First-principles data

Formula  Space group  Case  Theory  Result
Fe2Co3Al  P4/mmm  -  r²SCAN  shear modulus 122 GPa; Young's modulus 305 GPa
LaAl2Si2(01-12) slab  P-3m1  -  r²SCAN  surface energy 0.89 J/m²
KZnAl2P3  Ama2  -  HSE  calculated band gap 1.14 eV
Cs2Cu2GeTe4  Ibam  -  r²SCAN  net magnetic moment 0.00 μB per atom
ordered Mg0.5Zn0.5AlSbTe  P21  -  G0W0@r2SCAN, before the exciton  calculated band gap by G0W0, before the exciton 2.58 eV
anti-Th3P4-type Pr4As3(211) slab  -  different surface termination  r2SCAN+rVV10  surface energy 1.19 J/m²
LiNbWO6  R3  -  r2SCANh  net magnetic moment 0.00 μB per atom
Tl2O (dithallium oxide)  P63mc  -  HSE  calculated band gap 1.15 eV
Ba12Hf6Zr5TiO36  P4/mmm  -  r²SCAN  volume 14.5 Å³ per atom
Ni5O4(SO4)  R-3m  -  r2SCAN+U  net magnetic moment 0.00 μB per atom
Ca4MgNi3H12(111) slab  Im-3m  spin-restricted  r²SCAN  surface energy 0.63 J/m²
β-thorium disilicide  -  -  r²SCAN  bulk modulus 114 GPa
Sn3As4  R-3  -  r²SCAN  shear modulus 43 GPa; Young's modulus 108 GPa
Si3B4O12(310) slab  Fdd2  -  r2SCAN+rVV10  surface energy 1.25 J/m²
Cu3In  Pmmn  -  r2SCAN+rVV10  density 9.31 g/cm³; energy above competing phases 24 meV/atom; cohesive energy 3.77 eV/atom; states at Fermi level 0.31 per eV per atom
Sb2OSe2  C2/m  -  HSE06+D3  calculated least direct gap 1.31 eV; calculated band gap with spin-orbit coupling 1.19 eV; density 6.28 g/cm³; energy above competing phases 8 meV/atom
CdSb2  P21/c  -  r2SCAN+rVV10  lattice thermal conductivity in its best direction at 300 K by the Boltzmann equation in r2SCAN 3.21 W/(m K)
BePtS2  P42/mmc  -  GGA-PBEsol  formation energy -0.73 eV per atom
SnSb2  P4/mmm  -  r2SCAN+rVV10  density 7.00 g/cm³; energy above competing phases 61 meV/atom; cohesive energy 2.97 eV/atom; states at Fermi level 0.46 per eV per atom
Sn4WO11  P-1  -  r²SCAN  lattice thermal conductivity along a at 300 K by the Boltzmann equation in r2SCAN 8.88 W/(m K); lattice thermal conductivity along b at 300 K by the Boltzmann equation in r2SCAN 13.12 W/(m K); lattice thermal conductivity along c at 300 K by the Boltzmann equation in r2SCAN 15.29 W/(m K); free path beyond which half of the heat is carried at 300 K by the Boltzmann equation in r2SCAN 90.4 nm; mean lattice thermal conductivity with one isotope of each element at 300 K by the Boltzmann equation in r2SCAN 12.60 W/(m K); share of the heat-carrying phonons' scattering that is by four-phonon collisions at 300 K by the Boltzmann equation in r2SCAN 3.0 %
Be3Al5B4  P-43m  -  r²SCAN  formation energy 0.03 eV per atom
GaV4N3  P63/mmc  -  LDA  net magnetic moment 0.00 μB per atom
Rb4SnO4  P21/c  -  r²SCAN  calculated least direct gap 2.92 eV
Ti7Ge2N10  P-3m1  compare: mixture  GGA-PBEsol  volume in PBEsol 10.08 Å³ per atom; formation energy in PBEsol -1.431 eV per atom